| Formula | Symmetry | Case | Theory | Result |
|---|---|---|---|---|
| LaPTe | - | slab cut parallel to the (010) plane, about 8 Å thick, orientation given in the ordered crystal's axes, with sulfur in place of the outermost tellurium | HSE06 | ionization potential (IP) 4.1 eV |
| Cr3TaS8 | No. 166 | neutral native Cr interstitial, 24 atoms per supercell | r2SCAN | maximum atomic displacement in the host lattice 0.108 Å |